Calculated properties

crystal	space group	case	theory	remark	calculated bandgap [eV]
RuSmGe	P4/nmm	-	HSE03	-	0.0
ordered InSe0.5S0.5	Pmn2_1	2D sheet, 3-layer slab	HSE06+D3	-	1.8
Al6CoRu3Fe2	Amm2	-	PBEsol+DMFT	-	0.0
ordered Hg0.25Mg0.75Te	Cm	-	DFT-r2SCAN	-	1.1
IrSbAs	-	slab model of the (001) surface, thickness: approx. 9 Å, indexing: ordered cell, substitution: Bi for outermost As	DFT-HSE06	-	0.0
Ga2In3AsSb4(100) slab	Imm2	film 6.7 angstroms in thickness	r2SCAN+D4	-	0.2
Mg2Pb3S3Se2	R3m	(11-20) surface, 8.1 Å film	MS2	doubtful: the cells may differ in a second way, such as a distortion that only some of them made, so their differences needn't come from the stated change	2.0
Hf2Ti4PdSb	Pm	-	HISS	-	0.0
In2Pd2Sc(0001) slab	P-3m1	film 10.9 angstroms in thickness	DFT-HSE06	-	0.0
PtRu6Nb5	Immm	-	DFT (LDA)	-	0.0
Ga2InBAs4	Cm	-	DFT-HSE06	-	0.7
RuNiCo6Rh4	P-1	-	HSE12s	doubtful: the cell isn't fully relaxed	0.0
Sc6As2Se3S	C2	-	AM05	-	0.0
Rh5V	-	slab model of the (010) surface, around 11 Å in thickness	DFT (LDA)	-	0.0
Al2In3P4As(100) slab	C2	film 4.5 angstroms in thickness	DFT-PBEsol	-	0.7
ZnMoZrHf	P4mm	-	DFT-HSE06	-	0.0